Simulation summary

When Ba2FeVO6 in P4/mmm is calculated with DFT-PBE, the formation energy is -2.32 eV per atom.
We ran PET-OMat-S (machine-learned potential) on YSc2InN4 in I-4m2 and found that its formation energy is -1.31 eV per atom.
When NiRu2Zn in P4/mmm is calculated with revPBE, the formation energy is 0.13 eV per atom.
When Sr2N in R-3m is calculated with DFT (LDA), the formation energy is -1.02 eV per atom.
When SnGe2Te3 in I4/mmm is calculated with PBE+rVV10L (remark: doubtful: it includes the strain energy of another functional's geometry), the formation energy is -0.16 eV per atom.
We ran PW91 on ScTiCu2 in Pmm2 (remark: doubtful: it includes the strain energy of another functional's geometry) and found that its formation energy is -0.12 eV per atom.
We ran SevenNet-0 (machine-learned potential) on BaSrHfTiO6 in P4/nmm and found that its formation energy is -3.27 eV per atom.
When ZnSe in P4/nmm is calculated with PET-OMat-S (machine-learned potential) (remark: doubtful: it includes the strain energy of another functional's geometry), the formation energy is -0.53 eV per atom. Measurements on ZnSe (F-43m) find a formation enthalpy of -163.2 kJ/mol, or -0.8457 eV/atom (298 K).
We ran DFT (LDA) on Pd6Ge2Si in P-62m (P-62m order with 42% unlike pairs) (remark: doubtful: it includes the strain energy of another functional's geometry) and found that its formation energy is -0.59 eV per atom.
We ran SevenNet-0 (machine-learned potential) on Zr3InN4 in Pm-3m and found that its formation energy is -1.12 eV per atom.
When TaCu in Pm-3m is calculated with DFT-PBE, the formation energy is 0.20 eV per atom.
When CaNi2O4 in Cmcm is calculated with DFT-PBE, the formation energy is -1.38 eV per atom.
When PbCdS2 in R-3m is calculated with DFT-PBEsol, the formation energy is -0.54 eV per atom.
We ran PET-OMat-S (machine-learned potential) on Cs2PbSnCl6 in P4/mmm and found that its formation energy is -1.66 eV per atom.
We ran DFT-PBE on LaZnSbS in P4/nmm and found that its formation energy is -1.07 eV per atom.
When BeCr3Al9 in P63/mmc is calculated with DFT-PBE, the formation energy is -0.15 eV per atom.
We ran PET-MAD-S 1.6 (machine-learned potential) on Ti7Nb in Im-3m and found that its formation energy is 0.12 eV per atom.
When LaYO3 in P3m1 is calculated with PW91, the formation energy is -3.56 eV per atom.
We ran DFT-PBEsol on Sn2CSi5 in Cm (remark: doubtful: it includes the strain energy of another functional's geometry) and found that its formation energy is 0.36 eV per atom.
When TlMnO3 in P63cm is calculated with PBE+U, the formation energy is -1.52 eV per atom.
When Ag2CdSiSe4 in I-4 is calculated with PET-MAD-S 1.6 (machine-learned potential), the formation energy is -0.45 eV per atom.
We ran DFT-PBE on BiInGa2O6 in R-3 (R-3 order with 100% unlike pairs) and found that its formation energy is -1.53 eV per atom.
We ran LDA+SOC on NaInI4 in P3m1 and found that its formation energy is -0.90 eV per atom.
We ran DFT-PBE on GaHfN2F in P-6m2 and found that its formation energy is -1.12 eV per atom.
When CaNiSnO4 in Pnma is calculated with PBE+U, the formation energy is -2.20 eV per atom.
When CuZnVO4 in P4122 is calculated with PBE+U, the formation energy is -1.78 eV per atom.
We ran DFT-r2SCAN on TiMoN2 in P4/mmm (remark: doubtful: it includes the strain energy of another functional's geometry) and found that its formation energy is -1.07 eV per atom.
When La2CoZrO6 in P4/mmm is calculated with AM05 (remark: doubtful: it includes the strain energy of another functional's geometry), the formation energy is -2.84 eV per atom.
When Al2SbBi in Pm (Pm order with 56% unlike pairs) is calculated with SCAN (remark: doubtful: it includes the strain energy of another functional's geometry), the formation energy is -0.09 eV per atom.
When W6PtCo in Pm-3 is calculated with DFT-PBEsol, the formation energy is 0.08 eV per atom.
We ran rev-vdW-DF2 on WReSe4 in P-6m2 (remark: doubtful: it includes the strain energy of another functional's geometry) and found that its formation energy is -0.30 eV per atom.
We ran RPBE on TiO2 in P6222 and found that its formation energy is -3.00 eV per atom. As measured, TiO2 (phase not stated) has a formation enthalpy of -944.7 kJ/mol (298 K).